DFT results

Q: What does HSE give for Cs₂CeI₆ (Fm3̄m)?
A: The calculated min. direct gap is 1.84 eV, the calculated band-gap energy (incl. SOC) is 1.52 eV and the calculated Eg^dir (with SOC) is 1.70 eV.

Task: estimate the r²SCAN result for Mg₂FeCo₃ (R3̄m).
Answer: ε″ (interband, 3 eV) 8.9 and ε″ (interband, 5 eV) 4.9

Q: What does r2SCAN+rVV10 give for Tl₂TiBr₂Cl₄ (C2/m)?
A: The occupation n_3p per Cl atom is 5.4 and the VBM-referenced center of mass of the occupied Cl 3p partial DOS is -2.04 eV.

Q: What does r2SCAN+rVV10 give for Cs₆Au₃ICl₂ (C2/m)?
A: The mean Bader charge on cesium atoms is 0.81 e, the mean Bader charge on gold atoms is -0.78 e, the mean Bader charge on iodine atoms is -0.79 e and the mean Bader charge on chlorine atoms is -0.86 e.

Task: estimate the r²SCAN result for HfMnCo₄ (F4̄3m).
Answer: occupation n_5d per Hf atom 3.3, band center ε_5d − EF of occupied Hf states -2.85 eV, occupation n_3d per Mn atom 5.6, band center ε_3d − EF of occupied Mn states -2.78 eV, occupation n_3d per Co atom 7.8 and band center ε_3d − EF of occupied Co states -2.72 eV

Q: What does r2SCAN with spin–orbit coupling give for Cu₆PS₅Br (R3c)?
A: The spin splitting ΔEVB is 0.00 meV and the conduction-band spin splitting Δc is 0.00 meV.

Q: What does r²SCAN give for SbP₂O₆ (Cmcm)?
A: The ε″ (interband, 3 eV) is 0.01 and the ε″ (interband, 5 eV) is 3.4.

Task: estimate the r²SCAN result for Sr2Rh4ZnGe3 (P-4m2).
Answer: V/N 19 Å³ per atom

Q: What does r²SCAN give for Zr₃NbRu₂ (P4/mmm)?
A: The orbital-resolved DOS at EF for Zr 4d (eV⁻¹ per Zr atom) is 0.49, the orbital-resolved DOS at EF for Nb 4d (eV⁻¹ per Nb atom) is 1.12 and the orbital-resolved DOS at EF for Ru 4d (eV⁻¹ per Ru atom) is 0.28.

Q: What does r²SCAN give for Ba₂Pd₆ZnGa (C2/m)?
A: The maximum ρλ over the transport axes is 30.5 ×10⁻¹⁶ Ω m².

Task: estimate the r²SCAN result for Ni7Pt (Fm-3m).
Answer: average Bader volume per Ni atom 10.6 Å³ and average Bader volume per Pt atom 16.1 Å³

Q: What does r²SCAN give for Pd₂Pt₄In₂B (I4/mmm)?
A: The average Bader volume per Pd atom is 15.6 Å³, the average Bader volume per Pt atom is 18.2 Å³, the average Bader volume per In atom is 14.4 Å³ and the average Bader volume per B atom is 5.2 Å³.

Q: What does HSE give for CeP₅ (P2₁/m)?
A: The calculated band gap is 0.4 eV.

Q: What does r²SCAN give for Ti2Ru5GaB2 (P4/mbm)?
A: The ε″ (interband, 0.5 eV) is 54, the ε″ (interband, 0.75 eV) is 26, the ε″ (interband, 1 eV) is 23, the ε″ (interband, 1.25 eV) is 21, the ε″ (interband, 1.5 eV) is 20 and the ε″ (interband, 2 eV) is 28.

Task: estimate the r²SCAN result for La₂MgPdO₆ (R3̄).
Answer: occupation n_5d per La atom 1.2, VBM-referenced center of mass of the occupied La 5d partial DOS -2.66 eV, occupation n_4f per La atom 0.2, VBM-referenced center of mass of the occupied La 4f partial DOS -1.85 eV, occupation n_4d per Pd atom 7.8 and VBM-referenced center of mass of the occupied Pd 4d partial DOS -3.68 eV

Task: estimate the r2SCAN with spin–orbit coupling result for Heusler Co₂FeIn.
Answer: Co orbital magnetic moment (spin quantization axis along a) 0.050 Bohr magnetons and Fe orbital magnetic moment (spin quantization axis along a) 0.047 Bohr magnetons

Q: What does r2SCAN+U give for CsUNb2O8 (P-3m1)?
A: The E_f is -3.0 eV atom⁻¹.

Task: estimate the r²SCAN result for ScMo₅ (Cmmm).
Answer: ε″ (interband, 0.5 eV) 67, ε″ (interband, 0.75 eV) 61, ε″ (interband, 1 eV) 49, ε″ (interband, 1.25 eV) 44, ε″ (interband, 1.5 eV) 44 and ε″ (interband, 2 eV) 33

Q: What does r²SCAN give for Sc₂Co (I4/mmm)?
A: The Sc atomic magnetic moment μ(Sc) is -0.10 Bohr magnetons and the Co atomic magnetic moment μ(Co) is 1.41 Bohr magnetons.

Q: What does r2SCAN+rVV10 give for C₂₄H₂₈Nd₂O₂₆ (P1̄)?
A: The dNN(H–O) is 0.97 Å, the dNN(H–C) is 1.08 Å, the dNN(C–O) is 1.26 Å, the nearest-neighbour C–C distance is 1.38 Å and the dNN(Nd–O) is 2.39 Å.

Task: estimate the r²SCAN result for Sc₂SnS (R3̄m).
Answer: Vzz(S) 0.15 ×10²¹ V/m², asymmetry parameter of the electric field gradient at S 0.00, unsigned quadrupole coupling constant (QCC) of S 0.247 MHz and highest pure quadrupole resonance frequency of sulfur 0.124 MHz

Q: What does r²SCAN give for Eu₂H₂BrCl (P4mm)?
A: The splitting between the top valence band and the next same-spin band is 0.00 eV.

Q: What does r2SCAN+U give for CoFeF4 (Pnc2)?
A: The Vzz(Co) is 8.89 ×10²¹ V/m², the asymmetry parameter of the electric field gradient at Co is 0.61, the unsigned quadrupole coupling constant (QCC) of Co is 90.2 MHz, the highest pure quadrupole resonance frequency of cobalt is 18.6 MHz, the Vzz(Fe) is 20.1 ×10²¹ V/m² and the asymmetry parameter of the electric field gradient at Fe is 0.10.

Q: What does r2SCAN with spin–orbit coupling give for Ba₂HfTiS₆ (Fm3̄m)?
A: The CB spin-splitting coefficient α is 0.00 eV Å.

Q: What does r2SCAN+rVV10 give for Y2Ag3SnTe6 (C2/m)?
A: The plasma frequency is 1.86 eV, the square root of the mean-square Fermi velocity is 4.48 ×10⁵ m/s, the interconnect figure of merit ρλ is 67.8 ×10⁻¹⁶ Ω m², the lowest Drude plasma frequency is 1.27 eV, the plasma frequency along the direction where it is highest is 2.13 eV and the ρλ along the most favorable axis is 53.5 ×10⁻¹⁶ Ω m².

Q: What does r2SCAN+rVV10 give for C10H9Cl2NO3 (P-1)?
A: The E_f is -0.1 eV atom⁻¹.

Q: What does r2SCAN+rVV10 give for PbRuCl₆ (C2/m)?
A: The absolute value of the spin moment μS at the Ru site (SOC included) is 1.21 Bohr magnetons.

Q: What does r²SCAN give for Hf₂CuAs (P2₁/m)?
A: The Vzz(Cu) is 3.66 ×10²¹ V/m², the asymmetry parameter of the electric field gradient at Cu is 0.92, the unsigned quadrupole coupling constant (QCC) of Cu is 19.4 MHz, the highest pure quadrupole resonance frequency of copper is 11.0 MHz, the Vzz(As) is 2.93 ×10²¹ V/m² and the asymmetry parameter of the electric field gradient at As is 0.23.

Task: estimate the r²SCAN result for La₂Pt₄InGe₃ (P4̄m2).
Answer: average Bader volume per La atom 21.3 Å³, average Bader volume per Pt atom 23.5 Å³, average Bader volume per In atom 17.5 Å³ and average Bader volume per Ge atom 16.1 Å³

Task: estimate the r²SCAN result for ZrTiCS (P-3m1).
Answer: V/N 14 Å³ per atom

Q: What does r²SCAN give for Ta4NbMn (P4/mmm) (remark: metallic, and in good metals electrons carry most of the heat)?
A: The K/G is 2.76, the longitudinal elastic wave velocity (vl) is 4.65 km/s, the transverse sound velocity is 2.30 km/s, the mean sound speed is 2.58 km/s, the T_Debye is 300 K and the minimum phonon thermal conductivity is 0.79 W m⁻¹ K⁻¹.

Q: What does r2SCAN+rVV10 give for K5Te3 (I4/m)?
A: The energy spacing of the two uppermost valence bands is 0.00 eV.